{"compound": "B-doped Si (Fd-3m, 7.7×10²⁰ cm⁻³, 1.56 at.% substitutional B)", "system": "neutral dopants on a regular lattice, r2SCAN cell of the dopant-free crystal, SOC off", "method": "HSE06 on r2SCAN geometries", "remark": "this method missed its lab check", "m*_h,opt [m_e]": 0.368, "bare plasma energy [eV]": 1.70}
{"compound": "Ta-substituted 2H-MoSe2 (P63/mmc, 12.5% of the Mo sublattice, 2.0×10²¹ dopants/cm³)", "system": "non-SOC calculation, bulk layered phase, ordered array of charge-neutral dopants, undoped lattice constants from r2SCAN+rVV10", "method": "r2SCAN on r2SCAN+rVV10 geometries", "remark": "the same calculation in HSE06 missed its lab check; the sampled k-points may miss some valleys", "m*_h,opt [m_e]": 1.03, "bare plasma energy [eV]": 1.64}
{"compound": "indium-doped 4H-SiC (P6_3mc) containing 1.0×10²¹ cm⁻³ of substitutional In_Si (2.08% of that sublattice)", "system": "neutral dopants periodically arranged on hexagonal sites (4 C neighbors, symmetry 3m), undoped lattice constants from r2SCAN, SOC omitted", "method": "LAK on r2SCAN geometries", "remark": "the same calculation in HSE06 missed its lab check; another form is close in energy, and other methods may prefer it; the mass is rough, as the band is strongly mixed", "m*_h,opt [m_e]": 1.53, "bare plasma energy [eV]": 0.955}
{"compound": "In-doped Si (Fd-3m, 2.3×10²⁰ cm⁻³, 0.463 at.% substitutional In)", "system": "neutral dopants on a regular lattice, r2SCAN cell of the dopant-free crystal, SOC off", "method": "r2SCAN", "remark": "the same calculation in HSE06 missed its lab check", "m*_h,opt [m_e]": 0.369, "bare plasma energy [eV]": 0.926}
{"compound": "SiGe (F-43m) with B on 0.926% of the Si sites (2.2×10²⁰ cm⁻³)", "system": "ordered alloy, periodic array of neutral dopants, at the undoped r2SCAN lattice, no spin-orbit coupling", "method": "LAK on r2SCAN geometries", "remark": "the same calculation in HSE06 missed its lab check", "m*_h,opt [m_e]": 0.306, "bare plasma energy [eV]": 0.989}
{"compound": "Al-doped Si (Fd-3m, 9.2×10²⁰ cm⁻³, 1.85 at.% substitutional Al)", "system": "neutral dopants on a regular lattice, r2SCAN cell of the dopant-free crystal, SOC off", "method": "LAK on r2SCAN geometries", "remark": "the same calculation in HSE06 missed its lab check", "m*_h,opt [m_e]": 0.405, "bare plasma energy [eV]": 1.77}
{"compound": "2H-MoS2 (P63/mmc) with As on 1% of the S sites (3.7×10²⁰ cm⁻³)", "system": "bulk layered crystal, periodic array of neutral dopants, at the undoped r2SCAN+rVV10 lattice, no spin-orbit coupling", "method": "LAK on r2SCAN+rVV10 geometries", "remark": "the same calculation in HSE06 missed its lab check", "m*_h,opt [m_e]": 0.802, "bare plasma energy [eV]": 0.796}
{"compound": "gallium-doped Si3Ge (P-4m2) with [Ga_Ge] = 1.5×10²¹ cm⁻³ (12.5% of that sublattice)", "system": "periodically doped ordered alloy, neutral impurities, r2SCAN cell parameters from before doping, excluding SOC", "method": "r2SCAN", "remark": "the same calculation in HSE06 missed its lab check", "m*_h,opt [m_e]": 0.372, "bare plasma energy [eV]": 2.36}
{"compound": "2H-WSe2 (P63/mmc) substitutionally doped with vanadium to 3.2×10²⁰ cm⁻³ (2% of the tungsten sites)", "system": "non-SOC calculation, bulk layered phase, ordered array of charge-neutral dopants, undoped lattice constants from r2SCAN+rVV10", "method": "LAK on r2SCAN+rVV10 geometries", "remark": "the same calculation in HSE06 missed its lab check; the sampled k-points may miss some valleys", "m*_h,opt [m_e]": 0.881, "bare plasma energy [eV]": 0.710}
{"compound": "Si (Fd-3m) with Ga on 3.12% of the Si sites (1.5×10²¹ cm⁻³)", "system": "periodic array of neutral dopants, at the undoped r2SCAN lattice, no spin-orbit coupling", "method": "r2SCAN", "remark": "the same calculation in HSE06 missed its lab check", "m*_h,opt [m_e]": 0.389, "bare plasma energy [eV]": 2.34}
{"compound": "2H-WSe2 (P63/mmc) with Ta on 3.12% of the W sites (5.0×10²⁰ cm⁻³)", "system": "bulk layered crystal, periodic array of neutral dopants, at the undoped r2SCAN+rVV10 lattice, no spin-orbit coupling", "method": "TASK on r2SCAN+rVV10 geometries", "remark": "the same calculation in HSE06 missed its lab check; the sampled k-points may miss some valleys", "m*_h,opt [m_e]": 0.859, "bare plasma energy [eV]": 0.899}
{"compound": "2H-WS2 (P63/mmc) substitutionally doped with tantalum to 7.7×10²⁰ cm⁻³ (4.17% of the tungsten sites)", "system": "non-SOC calculation, bulk layered phase, ordered array of charge-neutral dopants, undoped lattice constants from r2SCAN+rVV10", "method": "LAK on r2SCAN+rVV10 geometries", "remark": "the same calculation in HSE06 missed its lab check", "m*_h,opt [m_e]": 0.793, "bare plasma energy [eV]": 1.15}